Calculated properties

Compound & Space group & System & Method & Remark & Mean outward NN displacement Δr around the defect [Å] & Greatest distance moved by any host atom [Å] \\
\hline
TaNbWCo₉ & Amm2, #38 & neutral Ta-on-Co antisite (next to 8 Co, 2 Nb, 1 Ta and 1 W), 24 atoms per supercell & r2SCAN & - & 0.071 & 0.160 \\
Ba₂HfSe₄ & P2₁/m, #11 & neutral vacant Hf site, 28 atoms per supercell & r2SCAN & - & -0.447 & 1.515 \\
NaAg₃HfS₄ & P4̄3m, #215 & neutral Ag-on-S antisite, 36 atoms per supercell & r2SCAN & - & 0.287 & 1.405 \\
Ga3AlP2Sb2 & Pmm2 & neutral Ga-on-Al antisite, 32-atom cell & r2SCAN & - & -0.002 & 0.011 \\
TiAlN₂ & I4̄2d, #122 & neutral Ti-on-Al antisite, 32 atoms per supercell & r2SCAN & - & 0.122 & 0.125 \\
Ge₇Si₄C & Cm, #8 & neutral vacant Ge site (site 2 of 7), 36 atoms per supercell & r2SCAN & - & 0.147 & 0.590 \\
Li2BaMnV2O8 & P-3 & neutral Li vacancy, 42-atom cell & r2SCAN & - & 0.185 & 0.222 \\
Ba2Mg2Sb2O & P63/mmc & neutral Mg vacancy, 42-atom cell & r2SCAN & - & 0.309 & 0.309 \\
Ba2ScRuO6 & Fm-3m & neutral O vacancy, 30-atom cell & r2SCAN & not the ground state & 0.068 & 0.139 \\
YPt₂Cu & P4/mmm, #123 & neutral vacant Pt site, 32 atoms per supercell & r2SCAN & - & 0.005 & 0.113 \\
AgCu₇ & Cmmm, #65 & neutral vacant Ag site, 32 atoms per supercell & r2SCAN & - & -0.075 & 0.086 \\
SrPtNiGa2 & P4/nmm & neutral Ni vacancy, 30-atom cell & r2SCAN & - & -0.069 & 0.117 \\
Ca2Pd9Sb4 & P-3m1 & neutral Ca vacancy, 45-atom cell & r2SCAN & - & -0.261 & 2.727 \\
Hf2AgCu & P4mm & neutral Hf vacancy (next to 4 Ag, 2 Cu and 8 Hf), 32-atom cell & r2SCAN & - & -0.072 & 0.262 \\
SrPt₃ & R3̄m, #166 & neutral vacant Pt site (site 1 of 3), 36 atoms per supercell & r2SCAN & - & 0.067 & 0.096 \\
ScHfCu & I4mm & neutral Cu vacancy, 27-atom cell & r2SCAN & - & 0.026 & 0.114 \\
Au₃Ag₂ & P4/m, #83 & neutral Ag-on-Au antisite (next to 8 Ag and 4 Au), 30 atoms per supercell & r2SCAN & - & -0.002 & 0.012 \\
Sr₃ZnN & Pm3̄m, #221 & neutral vacant Zn site, 35 atoms per supercell & r2SCAN & - & 0.061 & 0.065 \\
CaCu₁₂ & C2/m, #12 & neutral vacant Cu site (site 3 of 3), 26 atoms per supercell & r2SCAN & - & 0.007 & 0.129 \\
SrAuZn₁₁ & P1̄, #2 & neutral vacant Zn site (next to 10 Zn), 26 atoms per supercell & r2SCAN & - & -0.113 & 0.626 \\
Ni7Cu2 & P-31m & neutral Cu vacancy, 27-atom cell & r2SCAN & - & -0.029 & 0.039 \\
Zr3TiMoC5 & Cm & neutral Mo-on-Zr antisite (site 1 of 3), 30-atom cell & PBEsol & - & -0.078 & 0.135 \\
Cu₁₁Sb₃ & Pm, #6 & neutral vacant Sb site (site 1 of 3), 28 atoms per supercell & r2SCAN & - & -0.058 & 0.264 \\
Hf₂Zr₂Al₃ & Cmmm, #65 & neutral vacant Al site, 28 atoms per supercell & r2SCAN & - & 0.006 & 0.076 \\
Mg₂MnNi₃ & P6₃/mmc, #194 & neutral Mn-on-Ni antisite, 36 atoms per supercell & r2SCAN & - & 0.038 & 0.126 \\
ZrPdIn₅ & P4/mmm, #123 & neutral vacant Pd site, 28 atoms per supercell & r2SCAN & - & -0.120 & 0.120 \\
ZnGaBi & F4̄3m, #216 & neutral vacant Ga site, 24 atoms per supercell & r2SCAN & - & 0.033 & 0.085 \\
Y₄Sc₃InN₈ & R3m, #160 & neutral vacant Y site (site 4 of 4), 48 atoms per supercell & r2SCAN & - & 0.177 & 0.182 \\
CaMg₁₄Zr & P4/mmm, #123 & neutral Ca-on-Mg antisite (site 4 of 5), 32 atoms per supercell & r2SCAN & - & 0.076 & 0.111 \\
InGa₇P₆As₂ & Cm, #8 & neutral P-on-As antisite (site 2 of 2), 32 atoms per supercell & r2SCAN & - & -0.054 & 0.065 \\
ScPt₂Zn₂Ga₂ & R3̄m, #166 & neutral Zn-on-Sc antisite, 28 atoms per supercell & r2SCAN & - & -0.036 & 0.099 \\
Ca₂RhPt₃Sn₄ & P4̄m2, #115 & neutral Pt-on-Sn antisite (site 2 of 3), 30 atoms per supercell & r2SCAN & - & 0.073 & 0.193 \\